Computed values

Sr2Rh4Sn3Sb (P-4m2), (101) surface, ending in half a plane of Sr over RhSb and, on the other side, ending in half a plane of Sr over RhSn | DFT-r2SCAN | average surface energy: 1.05 J/m² | average isotropic surface stress (positive = tensile): 0.8 N/m
Mg4ZrN4 (P-1, no. 2), Mg antisite on the Zr site | r²SCAN with HSE06 band edges | number of singly occupied orbitals in the -1 charge state: 1 | number of singly occupied orbitals in the -2 charge state: 0.00
monoclinic ZrO2 (P21/c), Mg on Zr's site | DFT-HSE06 | (0/2-) transition level above the valence band: 1.37 eV | (0/2-) transition level below the conduction band: 3.89 eV
YMg4Cu (Cmmm, no. 65), Mg_Y–Y_Mg double antisite, charge: 0 | DFT-r2SCAN | energy cost of swapping two nearby atoms: 0.95 eV